Simulation summary

low-density a-InGaZnO₄ (ρ = 4.75 g/cm³), Ga atom (neighbours O at 1.82, 1.84, 1.97 and 2.02 Å; H at 1.95 Å; nearest metal Zn at 2.89 Å; 1.95 Å from the defect) at interstitial H (charge 0; as H on metal; nearest metals Zn at 1.7 Å, Ga at 2.0 Å, Zn at 3.3 Å, Zn at 3.7 Å and In at 3.7 Å)
functional: LAK on r2SCAN geometries
remark: a learned potential made the glass; the structure isn't a minimum in HSE06; this form is never the stable one in HSE06
Ns↑ − Ns↓ in the atom's PAW sphere: -0.006 electrons
p contribution to the atom's net spin in its projector augmented-wave (PAW) sphere: -0.002 electrons
local d spin magnetization in the PAW sphere: 0.012 electrons